## HfSi (space group P63/mmc, hexagonal)
vdW-DF3-opt2 results
density of states within about 0.2 eV of the Fermi energy: 0.172 states/eV per atom

## La2InTe (space group Cmcm, orthorhombic)
DFT (PBEsol) results
density of states within about 0.2 eV of the Fermi energy: 0.772 states/eV per atom
VRH shear modulus G: 25.86 GPa
Hill-averaged Young's modulus: 67.22 GPa
VRH Poisson's ratio: 0.300
longitudinal sound velocity v_l (polycrystalline): 3.676 km/s
v_t (polycrystal): 1.966 km/s

## CoPdNi4 (space group Cmmm, orthorhombic), under biaxial strain of +2.25% in the (001) plane, other dimensions fixed
DFT (PBEsol) results
density of states within about 0.2 eV of the Fermi energy: 1.453 states/eV per atom
spin polarization near the Fermi level: -79.54 %
highest spin magnetic moment among all atomic sites: 1.906 μ_B
strain energy: 16.12 meV/atom
mean in-plane stress σ_∥ (positive = tensile): 9.613 GPa

## SrZn5 (space group P6/mmm, hexagonal), lattice parameters set to SrPt5 values
r²SCAN+rVV10+SOC results
density of states within about 0.2 eV of the Fermi energy: 0.340 states/eV per atom

## NbCo2Cu (space group Fm-3m), -0.75% biaxial strain in the (001) plane
DFT (PBEsol) results
density of states within about 0.2 eV of the Fermi energy: 0.374 states/eV per atom
⟨v_F⟩: 3.516 10⁵ m/s
strain energy: 0.127 meV/atom
mean in-plane stress σ_∥ (positive = tensile): -0.167 GPa

## Y3Au2In (space group P4/mmm, tetragonal), -2% isotropic strain within the (100) plane
r2SCAN meta-GGA results
density of states within about 0.2 eV of the Fermi energy: 0.571 states/eV per atom
strain energy: 6.220 meV/atom
mean in-plane stress σ_∥ (positive = tensile): -2.059 GPa

## AuPd5As (space group P4/mmm, tetragonal)
DFT-LDA results
density of states within about 0.2 eV of the Fermi energy: 0.462 states/eV per atom

## epsilon-Ag3Sn (space group Pmmn), +1.5% uniaxial strain along [010]
r²SCAN+SOC results
density of states within about 0.2 eV of the Fermi energy: 0.249 states/eV per atom
strain energy: 1.004 meV/atom
σ_uniaxial (tensile > 0): 0.927 GPa

## GaAl3AsBi3 (space group P3m1, trigonal)
DFT-LDA results
density of states within about 0.2 eV of the Fermi energy: 0.063 states/eV per atom
VRH shear modulus G: 26.78 GPa
Hill-averaged Young's modulus: 68.34 GPa
C11: 88.18 GPa
C12: 36.37 GPa
C13: 24.53 GPa

## Ti2ZrC (space group P63/mmc, hexagonal)
DFT (PBEsol) results
density of states within about 0.2 eV of the Fermi energy: 0.687 states/eV per atom

## ScV2B6 (space group P6/mmm, hexagonal)
DFT (PBEsol) results
density of states within about 0.2 eV of the Fermi energy: 0.300 states/eV per atom
VRH shear modulus G: 246.7 GPa
Hill-averaged Young's modulus: 563.0 GPa
C11: 650.3 GPa
C12: 84.61 GPa
C13: 117.4 GPa

## NbSi (space group Pnma, orthorhombic)
r2SCAN meta-GGA results
density of states within about 0.2 eV of the Fermi energy: 0.514 states/eV per atom

## RhAl3 (space group Pm-3n)
LAK results
density of states within about 0.2 eV of the Fermi energy: 0.155 states/eV per atom

## Ti3AuRh2 (space group P4/mmm, tetragonal)
DFT-LDA results
density of states within about 0.2 eV of the Fermi energy: 1.292 states/eV per atom
highest spin magnetic moment among all atomic sites: 0.000 μ_B

## Ag2CdVTe4 (space group I-42m, tetragonal)
HISS results
remark: doubtful: it relaxed to a cell whose proportions differ from the given one's by over 8%
density of states within about 0.2 eV of the Fermi energy: 0.255 states/eV per atom
spin polarization near the Fermi level: 75.58 %
highest spin magnetic moment among all atomic sites: 2.092 μ_B

## ScTaIr2 (space group Pm)
DFT-LDA results
density of states within about 0.2 eV of the Fermi energy: 0.659 states/eV per atom
⟨v_F⟩: 4.558 10⁵ m/s

## Cu2GeTe3 (space group Imm2, orthorhombic), ε_[001] = -1.5%, uniaxial
r2SCAN meta-GGA results
density of states within about 0.2 eV of the Fermi energy: 0.162 states/eV per atom
strain energy: 0.789 meV/atom
σ_uniaxial (tensile > 0): -0.589 GPa

## AgRhPdZn (space group F-43m)
r2SCAN meta-GGA results
density of states within about 0.2 eV of the Fermi energy: 0.820 states/eV per atom
⟨v_F⟩: 2.776 10⁵ m/s

## half-Heusler CuMgBi
optB88-vdW results
density of states within about 0.2 eV of the Fermi energy: 0.203 states/eV per atom
⟨v_F⟩: 7.827 10⁵ m/s

## La3ScS4 (space group Cmmm, orthorhombic), lattice parameters set to La3YS4 values
r2SCAN meta-GGA results
density of states within about 0.2 eV of the Fermi energy: 0.566 states/eV per atom

## ordered NiTe0.25S0.75 (space group Pm, monoclinic)
OFR2 results
density of states within about 0.2 eV of the Fermi energy: 0.732 states/eV per atom

## HfVN2 (space group Pmmn, orthorhombic)
r2SCAN meta-GGA results
remark: not the ground state; doubtful
density of states within about 0.2 eV of the Fermi energy: 0.581 states/eV per atom

## GeSi6C (space group P3m1, trigonal)
DFT-LDA results
density of states within about 0.2 eV of the Fermi energy: 0.107 states/eV per atom

## In4GaP3Bi2 (space group Imm2, orthorhombic)
TASK results
density of states within about 0.2 eV of the Fermi energy: 0.033 states/eV per atom